| crystal | symmetry | system | functional | remark | result |
|---|---|---|---|---|---|
| PtPdTe₃Se | P3m1, #156 | 2D form, 1 layer thick | rVV10 | doubtful | work function 5.36 eV |
| Ti₈Al | I4/mmm, #139 | - | DFT (PBEsol) | - | elastic constant C33 148.5 GPa; elastic constant C44 80.32 GPa; Poisson's ratio (Hill average) 0.315; longitudinal speed of sound in a polycrystal 6.310 km/s; transverse speed of sound in a polycrystal 3.280 km/s; elastic Debye temperature 429.4 K |
| LaPd2SbP | Cmme | Ag substituting for Pd (5-fold site), 1 in 12 | DFT (PBEsol) | - | density of states within about 0.4 eV of the Fermi level 0.394 states/eV per atom |
| PbB₂O₃F₂ | P31m, #157 | 2D form, 1 layer thick | HSEsol | doubtful | ionization potential 12.21 eV |
| Y₂Sc₄InN₇ | Imm2, #44 | neutral nitrogen vacancy defect (VN) (site 1 of 7), 28-atom host supercell, chemical potentials taken from the elemental phases | r2SCAN+SOC | doubtful: it includes the strain energy of another functional's geometry | formation energy 2.75 eV |
| Y2ScAlO6 | R-3 | (11-20) surface, 5.5 Å film | MACE-MPA-0 (machine-learned potential) | - | surface energy 0.92 J/m2 |
| CsTl₂H₃F₆ | C2/m, #12 | - | HSE06 hybrid DFT | doubtful: it includes the strain energy of another functional's geometry | formation energy -1.97 eV/atom |
| Rb3LuF6 | C2/m | (010) surface, 9.9 Å film | HISS | - | electron affinity 1.57 eV |
| Sc₅GeS₅ | C2/m, #12 | - | DFT (PBEsol) | - | lowest optical phonon at the zone centre (negative if imaginary) 119.9 cm⁻¹ |
| Au₄Ag₃Al | P4/mmm, #123 | - | AM05 | - | density of states within about 0.4 eV of the Fermi level 0.275 states/eV per atom |
| Cd₃ZnSe₂Te₂ | R3m, #160 | neutral selenium vacancy defect (VSe) (site 1 of 2), 32-atom supercell | DD-r2SCANH | - | calculated widest gap near the Fermi level 1.312 eV; calculated gap between filled and empty levels 1.312 eV |
| Sb₂STe₂ | R3̄m, #166 | - | r2SCAN+D3(BJ) | doubtful: the gap is so narrow that the bands may be inverted | electron effective mass 0.09 m_e |
| HgInCl | I4/mmm | Pb substituting for In, 1 in 10 | HSE06 hybrid DFT | - | density of states within about 0.4 eV of the Fermi level 0.162 states/eV per atom |
| TiCo₂Se₃ | P2₁/m, #11 | neutral titanium vacancy defect (VTi), 24-atom supercell | HSE06 hybrid DFT | - | net spin moment of the cell 18.02 μB; largest spin moment on one atom 2.426 μB |
| MnSn₂O₂Cl₂ | - | sulfur-for-chlorine substitution (SCl) in a sheet, sublattice concentration 1/10 | AM05 | not the ground state | net spin moment of the cell 24 μB; largest spin moment on one atom 4.531 μB |
| TiNb₄ (001) | C2/m, #12 | film 8.3 angstroms in thickness | r2SCAN meta-GGA | - | surface energy 2.58 J/m2 |
| Hf₂ZrVSe₈ | P2/m, #10 | neutral hafnium vacancy defect (Va_{Hf}) (site 2 of 2), 24-atom supercell | r2SCAN meta-GGA | - | density of states within about 0.4 eV of the Fermi level 0.359 states/eV per atom; spin polarisation near the Fermi level 45.95 %; largest spin moment on one atom 1.487 μB |
| Ca₂LaSe₃ | P3̄m1, #164 | - | mBEEF | - | density of states within about 0.4 eV of the Fermi level 0.337 states/eV per atom |
| AgVF6 | C2/m | neutral V vacancy, 32-atom cell | DFT (PBEsol) | - | mean outward shift of the defect site's first shell of neighbours 0.543 Å; largest shift of a host atom 0.637 Å |
| InGa₅As₃Sb₃ | Pmm2, #25 | neutral arsenic antisite on the antimony site (AsSb) (site 1 of 3), 24-atom supercell | HSE06 hybrid DFT | - | calculated widest gap near the Fermi level 0.387 eV; calculated gap between filled and empty levels 0.387 eV |
| Ti₄TaNb₃Te₄ | I4mm, #107 | - | r2SCAN+D3(BJ) | - | density 7.668 g/cm³; mean distance to the nearest neighbour 2.822 Å; lattice constant a 4.893 Å; lattice constant c 21.01 Å; mean distance from Nb to its 14 nearest neighbours 3.069 Å; mean distance from Ta to its 14 nearest neighbours 3.068 Å |
| Ti₃Ru₄Zn (112̄0) | R3̄m, #166 | film 8.6 angstroms in thickness | HSE06 hybrid DFT | - | calculated band gap 0.00 eV |
| Ge₂TeSe₂S₄ | C2/m, #12 | - | HSE06 hybrid DFT | doubtful: it includes the strain energy of another functional's geometry | formation energy -0.02 eV/atom |
| Sn₅S₆ (110) | C2/m, #12 | film 11.8 angstroms in thickness | r2SCAN meta-GGA | doubtful: the cells may differ in a second way, such as a distortion that only some of them made, so their differences needn't come from the stated change | surface energy 0.06 J/m2 |
| tetragonal Zn₂TiO₄ | - | scandium-for-titanium substitution (ScTi), sublattice concentration 1/4 | DFT (PBEsol) | doubtful | net spin moment of the cell 0.408 μB; largest spin moment on one atom 0.034 μB |
| SnPt₃S₅Te₃ | P1, #1 | phosphorus-for-tellurium substitution (PTe) (site 3 of 3), sublattice concentration 1/6 | r2SCAN+D3(BJ) | doubtful: it includes the strain energy of another functional's geometry | substitution energy 0.67 eV |
| PtNiCu6 | C2/m | (010) surface, 9.1 Å film | HSE06 hybrid DFT | doubtful | density of states within about 0.2 eV of the Fermi level 0.270 states/eV per atom |
| RuPN | Pmn2₁, #31 | - | MACE-MPA-0 (machine-learned potential) | - | bulk modulus 133 GPa |
| Ta₂WS₅Se | Cm, #8 | phosphorus-for-sulfur substitution (PS) (site 3 of 3), sublattice concentration 1/20 | r2SCAN+D3(BJ) | - | density of states within about 0.4 eV of the Fermi level 0.512 states/eV per atom |
| HfNb₂WN₂ | P4mm, #99 | neutral niobium vacancy defect (VNb) (site 1 of 2), 24-atom host supercell, chemical potentials taken from the elemental phases | r2SCAN meta-GGA | - | formation energy 2.40 eV |
| atokite (Pd₃Sn) | - | silver-for-palladium substitution (AgPd), sublattice concentration 1/24 | vdW-DF-cx | - | calculated gap between filled and empty levels 0.000 eV |
| KPrTe₂ | R3̄m, #166 | - | PBEsol+U | - | density of states within about 0.2 eV of the Fermi level 1.121 states/eV per atom; mean Fermi velocity 0.831 10⁵ m/s; spin polarisation near the Fermi level 90.84 %; largest spin moment on one atom 2.098 μB |